Within DFT (r2SCAN), the titanium niobium nitride TiNb₂N₃ (P4/mmm) is found to have a density of states within about 0.4 eV of the Fermi energy of 0.465 states/eV per atom.
Within revTPSS, the hafnium zirconium carbide Hf₂ZrC₃ (P2/m) is found to have a density of states within about 0.4 eV of the Fermi energy of 0.146 states/eV per atom.